DFT results

La8As2O8Se (space group C2/m) / r2SCAN+rVV10 / calculated density 5.86 g/cm³ / energy above the convex hull of competing phases 68 meV/atom / E_coh per atom 6.63 eV per atom
marcasite FeTe2 (space group Pnnm) / r²SCAN / calculated density 8.12 g/cm³ / energy above the convex hull of competing phases 25 meV/atom / E_coh per atom 3.13 eV per atom [experimental value: density 8.07 g/cm³ (marcasite, from X-ray cell), cohesive energy 3.02 eV per atom (atomization enthalpy at 298 K, from formation enthalpy)]
BiNaO2 (space group C2/c) / r²SCAN / calculated density 7.06 g/cm³ / energy above the convex hull of competing phases -19 meV/atom / E_coh per atom 3.74 eV per atom
NbOF (space group P6_3mc) / r2SCAN+rVV10 / calculated density 5.86 g/cm³ / energy above the convex hull of competing phases 245 meV/atom / E_coh per atom 6.14 eV per atom
Al2Au2SrBa2O5 (space group P1) / r²SCAN / calculated density 6.46 g/cm³ / energy above the convex hull of competing phases 93 meV/atom / E_coh per atom 5.39 eV per atom
Re2MoTa (space group Fm-3m) / r²SCAN / calculated density 17.18 g/cm³ / energy above the convex hull of competing phases 81 meV/atom / E_coh per atom 7.35 eV per atom / electronic DOS g(EF) 0.63 per eV per atom
GaFeBi2O6 (space group R3) / r2SCAN+U / calculated density 8.58 g/cm³
Re3Ni (space group Pm-3m) / PBEsol / calculated density 18.99 g/cm³ / energy above the convex hull of competing phases 130 meV/atom / electronic DOS g(EF) 0.64 per eV per atom
AlCuAs4 (space group P4_1) / r²SCAN / calculated density 4.77 g/cm³ / energy above the convex hull of competing phases 34 meV/atom / E_coh per atom 3.34 eV per atom
BONH2 (space group Pna2_1) / r²SCAN / calculated density 2.31 g/cm³ / energy above the convex hull of competing phases 19 meV/atom / E_coh per atom 4.92 eV per atom
K2Na2InAl3Bi4Sb12 (space group Pm) / r2SCAN+rVV10 / calculated density 5.54 g/cm³ / energy above the convex hull of competing phases 14 meV/atom / E_coh per atom 2.82 eV per atom
CdGa3SnP5 (space group P1) / r2SCAN+rVV10 / calculated density 4.50 g/cm³ / energy above the convex hull of competing phases 19 meV/atom / E_coh per atom 3.52 eV per atom
Tl2Pd3PtSe6 (space group R-3m) / r²SCAN / calculated density 7.97 g/cm³ / energy above the convex hull of competing phases -13 meV/atom / E_coh per atom 3.59 eV per atom
Th2GaPd4O3 (space group I4/mmm) / r²SCAN / calculated density 10.52 g/cm³ / energy above the convex hull of competing phases 105 meV/atom / E_coh per atom 6.14 eV per atom / electronic DOS g(EF) 0.07 per eV per atom
Mg2TeS (space group I-42d) / r2SCAN+rVV10 / calculated density 3.16 g/cm³ / energy above the convex hull of competing phases 55 meV/atom / E_coh per atom 3.61 eV per atom
SnSr2BaSeS3 (space group Cm) / r2SCAN+rVV10 / calculated density 4.33 g/cm³ / E_coh per atom 4.62 eV per atom
Mg4GeSe5 (space group I4/m) / r2SCAN+rVV10 / calculated density 4.52 g/cm³ / energy above the convex hull of competing phases 38 meV/atom / E_coh per atom 3.68 eV per atom
BP3O6N2 (space group C2) / r²SCAN / calculated density 2.74 g/cm³ / energy above the convex hull of competing phases 14 meV/atom / E_coh per atom 5.45 eV per atom
orthorhombic PdS2 (space group Pbca) / rev-vdW-DF2 / calculated density 4.93 g/cm³ / energy above the convex hull of competing phases -27 meV/atom [experimental value: density 4.71 g/cm³ (orthorhombic)]
Ir3Zr5B (space group P6_3/mcm) / PBEsol / calculated density 11.17 g/cm³ / energy above the convex hull of competing phases 139 meV/atom / electronic DOS g(EF) 1.02 per eV per atom
Nb2MgO6 (space group P4_2/mnm) / r²SCAN / calculated density 4.96 g/cm³ / energy above the convex hull of competing phases 36 meV/atom / E_coh per atom 6.45 eV per atom [experimental value: Nb2MgO6 (magnocolumbite, Pbcn): density 4.99 g/cm³]
Zn2Sc (space group P6_3/mmc) / PBEsol / calculated density 6.02 g/cm³ / electronic DOS g(EF) 0.95 per eV per atom
Pt3Cu2O8 (space group C2/m) / r2SCAN+U / calculated density 9.43 g/cm³ / energy above the convex hull of competing phases 79 meV/atom
Mo2SiSe2S4 (space group P3m1) / optB86b-vdW / calculated density 4.96 g/cm³ / energy above the convex hull of competing phases 28 meV/atom
K3Ga2N3 (space group Cmcm) / r²SCAN / calculated density 2.66 g/cm³ / energy above the convex hull of competing phases 212 meV/atom / E_coh per atom 2.98 eV per atom / electronic DOS g(EF) 0.09 per eV per atom
BeB2O4 (space group I-42d) / r²SCAN / calculated density 3.42 g/cm³ / energy above the convex hull of competing phases 124 meV/atom / E_coh per atom 6.52 eV per atom
Re3WC2 (space group P6_3/mmc) / PBEsol / calculated density 18.31 g/cm³ / energy above the convex hull of competing phases 38 meV/atom / electronic DOS g(EF) 0.33 per eV per atom
CaV2O6 (space group P312) / r2SCAN+U / calculated density 2.61 g/cm³
Sc4As3Se (space group Cmmm) / r²SCAN / calculated density 4.91 g/cm³ / energy above the convex hull of competing phases 1 meV/atom / E_coh per atom 5.10 eV per atom / electronic DOS g(EF) 0.24 per eV per atom
Lu3S4 (space group Cmmm) / r²SCAN / calculated density 6.95 g/cm³ / energy above the convex hull of competing phases 7 meV/atom / E_coh per atom 5.80 eV per atom / electronic DOS g(EF) 0.21 per eV per atom
AlV (space group Fd-3m) / r²SCAN / calculated density 4.49 g/cm³ / energy above the convex hull of competing phases 197 meV/atom / E_coh per atom 4.29 eV per atom / electronic DOS g(EF) 0.74 per eV per atom
Sc3In3Te4I4 (space group R3m) / r2SCAN+rVV10 / calculated density 5.05 g/cm³ / energy above the convex hull of competing phases 167 meV/atom / E_coh per atom 3.50 eV per atom